Crystal; Space group; Case; lab value; Theory; Remark; Magnetic moment [μB/atom]
A-type gadolinia; -; under +1.12% shear between [1-100] and [0001]; -; r2SCAN; -; 2.80
MnTe; F-43m; -; -; PBEsol; not the ground state; 2.42
MnPd2Pb; Fm-3m; +2.4% biaxial strain in the (001) plane, other dimensions held; -; LDA; -; 1.08
BaTiMnAs2O; Pmmm; -; -; PBEsol; -; 0.49
intermetallic LuScTi4Co6; I4/mmm, no. 139; under 7.5 GPa; -; vdW-DF; -; 0.19
Co2P2O7; C2/m; -; -; mTASK; -; 0.55
AgCuAsO4; I-4, no. 82; under +3% shear between [100] and [001]; -; r²SCAN+D3(BJ); -; 0.14
Ti2V3CN4; P-6m2, no. 187; in the unit cell of Ti2Nb3CN4; -; HSE06; -; 0.14
intermetallic TaFeIr2; I-4m2, no. 119; in the unit cell of CrFeIr2; -; PBEsol; -; 0.00
intermetallic PtNi; R-3m, no. 166; ε_biax = -1% in the (11-20) plane; unstrained PtNi (disordered, Fm-3m): saturation moment per atom = 0.25 μB (disordered, vibrating sample magnetometer); PBEsol; -; 0.48
manganese monoxide; Cmc21, no. 36; ε_biax = -2% in the (001) plane; -; r²SCAN0; -; 0.00
hcp nickel; -; -; Ni (fcc, Fm-3m): saturation moment per atom = 0.616 μB (ground state, T = 0); HSE06; doubtful: the cell isn't fully relaxed; 0.82